With optB88-vdW//rev-vdW-DF2, we obtain for the reaction cyclo[C(C)CCC(CC)CHCH]* → cyclo[C(C)CCC(C)CHCH]* + C* on Ru(10-15) (remark: not checked against measurements) a ΔrE for separately adsorbed species of 0.36 eV. Calculations on dissociation of adsorbed Rh(cyclo[C(CHCH3)CHCHCHCH]) into Rh* and cyclo[C(CHCH3)CHCHCHCH]* on Rh(111) with RPBE//rev-vdW-DF2 (remark: this method puts whole depositions too far uphill) yield a ΔrE for separately adsorbed species of 0.03 eV. Calculations on the reaction MoO2Br2* + Al* → MoO2Br* + AlBr* on Mo(111) with r2SCAN+rVV10//rev-vdW-DF2 (remark: this method puts whole depositions too far uphill) yield a ΔrE for separately adsorbed species of -0.05 eV. With RPBE//rev-vdW-DF2, we obtain for the reaction TiI4* → TiI3* + I* on Si-terminated C49-TiSi2(021) (axes a < c < b) (remark: this method puts whole depositions too far uphill; the surface itself rearranges) a ΔrE for separately adsorbed species of -0.58 eV. Calculations on PtCl(CO)2(ads) → PtCl(CO)(ads) + CO(ads) on PtSi(011) with Si termination, axes b < a < c with rev-vdW-DF2 (remark: this method puts whole depositions too far uphill; a bond is so stretched that an adsorbate may be little more than its pieces) yield a ΔrE for separately adsorbed species of -0.41 eV. With r2SCAN+rVV10, we obtain for the reaction [C2H5O]* + MoCl5 → Cl* + [C2H5O]MoCl4 at a full inhibitor layer of ethanol (bound by EtOH + OH* → C2H5O* + H2O; 4.7 per nm²) on non-crystalline Ta2O5 with 4.7 surface OH groups per square nanometer (1.27 nm² cell) (remark: not checked against measurements; in the adsorbed product the ligand only bridges to the surface; one patch of a glass that a learned potential made; the slab has a lower form) a final-state energy with products adsorbed, relative to reactants at infinite separation of -1.28 eV. With r2SCAN+rVV10//rev-vdW-DF2, we obtain for the surface reaction Ta(NH3)Cl3* → TaCl3* + NH3* on the N termination of ε-phase TaN(10-11) (remark: this method puts whole depositions too far uphill) a ΔrE for separately adsorbed species of -0.50 eV. With r2SCAN+rVV10, we obtain for the etch step *WCl3 + *Cl → WCl4(g) (the W is an adatom, and takes Cl from the terrace) on W(110) with 3.5×10¹⁴ cm⁻² Cl adsorbed on the terrace (1.13 nm² cell) (remark: not checked against measurements; the open-shell product is less sure) an overall reaction energy to the desorbed products of 6.06 eV. With r2SCAN+rVV10, we obtain for the reaction HfCpCl3 → HfCl3* + C5H5* (HfCpCl3 = trichloro(cyclopentadienyl)hafnium) at a full inhibitor layer of aniline (bound by aniline → C6H6N* + ½ H2; 5.4 per nm²), less one molecule per cell, on Cu(111) (clean surface) (1.48 nm² cell) (remark: not checked against measurements) a final-state energy with products adsorbed, relative to reactants at infinite separation of 1.47 eV. Calculations on the bond scission of adsorbed CH2C(CH2)NCHC that gives CH2C(CH2)N* and CHC* on the Si-terminated (111) surface of NiSi2 with r2SCAN+rVV10//rev-vdW-DF2 (remark: not checked against measurements) yield a ΔrE for separately adsorbed species of 0.45 eV. Calculations on the reaction O-H* + MoO2Cl2 → O-MoO2Cl* + HCl at a full inhibitor layer of aniline (bound by aniline + OH* → C6H6N* + H2O; 2.7 per nm²), less one molecule per cell, on Mo native oxide, modeled as a-MoO3 with 4.1 OH/nm² (1.46 nm² cell) with r2SCAN+rVV10 (remark: not checked against measurements; a structure isn't fully relaxed; one patch of a glass that a learned potential made) yield a final-state energy with products adsorbed, relative to reactants at infinite separation of -0.60 eV. With RPBE//rev-vdW-DF2, we obtain for the reaction Ir(C2H4)(Cp)* → Ir(Cp)* + C2H4* on Al/Ir-terminated IrAl(110) (remark: this method puts whole depositions too far uphill) a ΔrE for separately adsorbed species of -0.81 eV. Calculations on the reaction O-H* + HfCp(NMe2)3 → O-Hf(C5H5)(NMe2)2* + HNMe2 (HfCp(NMe2)3 = (cyclopentadienyl)tris(dimethylamido)hafnium) at a full inhibitor layer of benzotriazole (bound by benzotriazole + OH* → C6H4N3* + H2O; 2.1 per nm²), less one molecule per cell, on non-crystalline SiO2 with 4.1 surface OH groups per square nanometer (1.45 nm² cell) with HSE06-D3(BJ)//r2SCAN+rVV10 (remark: not checked against measurements; one patch of a glass that a learned potential made; the reference layer relaxed to a lower form; the slab has a lower form) yield a final-state energy with products adsorbed, relative to reactants at infinite separation of -1.61 eV and a reaction energy between isolated reactants and isolated products of -1.46 eV. Calculations on the decomposition of SiH4* into SiH3* and H* over Ni/Si-terminated NiSi(010) (lattice constants ordered b < a < c) with rev-vdW-DF2 (remark: not checked against measurements; a pose with a barely broken bond is lower) yield a ΔrE for separately adsorbed species of -0.53 eV. Calculations on the reaction SiH3Me → SiH2Me* + H* (opening one of the surface's Si-Ge bonds; SiH3Me = methylsilane) on Si0.5Ge0.5(100)-(2×1), with one H on each dimer atom (1.22 nm² cell) with ωB97M-V//r2SCAN+rVV10 (remark: not checked against measurements; one random arrangement of the alloy) yield a final-state energy with products adsorbed, relative to reactants at infinite separation of -0.38 eV. With r2SCAN+rVV10, we obtain for the reaction [C4H11N]* + MoCl5 → [C4H11N]·MoCl5 at a full inhibitor layer of butylamine (bound by BuNH2 → C4H11N*; 1.7 per nm²) on a-Si3N4 with 4.3 NH2/nm² and 4.3 NH/nm² (1.16 nm² cell) (remark: not checked against measurements; its edge-sharing tetrahedra may be unusually reactive; one patch of a glass that a learned potential made; the slab has a lower form) a final-state energy with products adsorbed, relative to reactants at infinite separation of -1.92 eV and a reaction energy between isolated reactants and isolated products of -0.58 eV.